Calculated properties

Cr3Y2Ge in C2
functional: r²SCAN
formation energy from the elements: -0.1 eV atom⁻¹

MnPoO3 in Ibca
functional: r²SCAN+U
formation energy from the elements: -1.5 eV atom⁻¹

La6O10 in P-1
functional: r²SCAN
formation energy from the elements: -3.5 eV atom⁻¹

Ca3CuOsO6 in R-3c
functional: r²SCAN+U
formation energy from the elements: -2.3 eV atom⁻¹